BiCuO$_8$W$_2$ [P1] (-1% isotropic strain within the (001) plane) was studied in DFT (PBEsol) (remark: without LO-TO splitting), where its highest-frequency Γ mode without LO–TO splitting equals 877 cm-1. CuGeP$_2$ [I$\bar{4}$2d] (+2% isotropic strain within the (001) plane) was studied in PET-OMat-S (machine-learned potential) (remark: without LO-TO splitting), where its highest-frequency Γ mode without LO–TO splitting equals 342 cm-1. Within PET-OMAD-S (machine-learned potential), NbRu$_2$ [P$\bar{6}$m2] (remark: without LO-TO splitting) is found to have a highest-frequency Γ mode without LO–TO splitting of 244 cm-1. Pt2Cu5Ni [I4/mmm] (+1% biaxial strain in the (100) plane) was studied in PET-OMAD-S (machine-learned potential) (remark: without LO-TO splitting), where its highest-frequency Γ mode without LO–TO splitting equals 254 cm-1.